| Formula | System | Functional | Remark | Vertical level above valence band of β-Ga2O3 (charge +1 to +2) [eV] | E_relax after vertical transition (+1 → +2) [eV] | 1D configuration coordinate offset ΔQ, charge states +2/+1 [amu^½ Å] |
|---|---|---|---|---|---|---|
| vacant oxygen site near the boundary between amorphous SiO2 and the (-201) face of β-phase Ga2O3 | site 0.9 Å inside β-Ga2O3, measured from interface 2, coordinated by 3 Ga | DFT-HSE06 | one site in one model; a metastable level; not converged with the cell's size; this method missed its lab check; includes rebonding | 0.68 | 2.23 | 14.5 |